With r2SCAN+rVV10, we obtain for the CaO(100)/monoclinic ZrO2(110) interface, lattice match 2 a work of separation of 1.16 J/m2, a minimum atom–atom distance between film and substrate of 2.13 Å and an interfacial dipole of -1.54 eV.

With r2SCAN+rVV10, we obtain for the CsBr(110)/CsICl2(01-12) interface a work of separation of 0.227 J/m2, a minimum atom–atom distance between film and substrate of 3.24 Å and an interfacial dipole of -0.452 eV.

With r2SCAN+rVV10 with HSE06 band edges, we obtain for TiN(001) in contact with spinel-type MgAl2O4(001) an Ec − EF at the interface of 2.07 eV.

Calculations on the MgS(100)/cubic ZnS(110) interface with r2SCAN+rVV10 yield a work of separation of 0.694 J/m2, a minimum atom–atom distance between film and substrate of 2.49 Å and an interfacial dipole of -1.14 eV.

With r2SCAN+rVV10 with HSE06 band edges, we obtain for Fm-3m CsF(110) on I-42d ZnSnAs2(110), fit 2 a VBO (CsF relative to ZnSnAs2) of -4.28 eV and a CBO (CsF relative to ZnSnAs2) of 2.42 eV.

Calculations on P21/m MoTe2(001) on P-3m1 MgCl2(0001) with r2SCAN+rVV10 with HSE06 band edges (remark: this method failed a lab check: a barrier's change between two metals on one substrate) yield an Ec − EF at the interface of 2.73 eV and an EF − Ev at the interface of 4.27 eV.

With r2SCAN+rVV10, we obtain for the PbS(111)/Zn2SiO4(12-3-1) interface, lattice match 2 a work of separation of 0.966 J/m2, a minimum atom–atom distance between film and substrate of 2.23 Å and an interfacial dipole of -1.11 eV.

Calculations on the TiC(100)/Li3Sb(100) interface with r2SCAN+rVV10 yield a minimum atom–atom distance between film and substrate of 2.05 Å and an interfacial dipole of 1.83 eV.